Simulation summary

Compound	System	Functional	Remark	Adsorption energy (negative if bound) [eV]
SiF3 on α-cristobalite SiO2(101) with 4.9 single silanols per nm²	molecular adsorption, coverage 0.61 nm⁻²	ωB97M-V//r²SCAN+rVV10	the same calculation in r2SCAN+rVV10 missed its lab check; at best metastable, as a reacted form is lower in r2SCAN+rVV10	-0.47